DFT results

Within rev-vdW-DF2, NbZr2Hf2S10 (P3m1) is found to have a density of states within about 0.4 eV of the Fermi level of 0.214 states/eV per atom. Within DFT (LDA), ordered Ti5Ta0.5Nb0.5 (C2/m) (under biaxial strain of +3.6% in the (001) plane) is found to have a density of states within about 0.4 eV of the Fermi level of 1.767 states/eV per atom. InPdF6 (P21/c) was studied in DFT-r2SCAN, where its density of states within about 0.4 eV of the Fermi level equals 0.217 states/eV per atom and its energy relative to the P-1 order equals -59.93 meV/atom. NiLa2Sb (Pnma) was studied in DFT-r2SCAN, where its density of states within about 0.4 eV of the Fermi level equals 0.735 states/eV per atom. Ni3Pt4RuSi4 (Pm) was studied in vdW-DF-C09, where its density of states within about 0.4 eV of the Fermi level equals 0.336 states/eV per atom. FeSr2BaO5 (Immm) (AFM, alternating (110) planes) was studied in WC, where its density of states within about 0.4 eV of the Fermi level equals 0.468 states/eV per atom, its spin polarisation near the Fermi level equals -3.17 % and its largest spin moment on one atom equals 2.496 μB. Nb7Ni (R-3m) (-1% uniaxial strain along [11-20]) was studied in DFT-HSE06, where its density of states within about 0.4 eV of the Fermi level equals 0.742 states/eV per atom, its energy relative to the unstrained cell equals 0.860 meV/atom and its uniaxial stress, positive in tension equals -1.458 GPa. Within DFT-PBEsol, NaHg (R-3m) (at 4 GPa) (remark: doubtful: the average over energy may be far from the value at the Fermi level itself, and can even change the other way) is found to have a density of states within about 0.4 eV of the Fermi level of 0.339 states/eV per atom. Within TM, GaB2As3 (P63mc) is found to have a density of states within about 0.4 eV of the Fermi level of 0.084 states/eV per atom. GaPdW4S8 (F-43m) was studied in DFT-r2SCAN (remark: doubtful: the average over energy may be far from the value at the Fermi level itself, and can even change the other way), where its density of states within about 0.4 eV of the Fermi level equals 0.431 states/eV per atom. ordered NaSn1.5Ge0.5Te3 (C2/m) was studied in DFT-r2SCAN, where its density of states within about 0.4 eV of the Fermi level equals 0.375 states/eV per atom. Within DFT (LDA), Cr2CN (Ama2) is found to have a density of states within about 0.4 eV of the Fermi level of 0.532 states/eV per atom.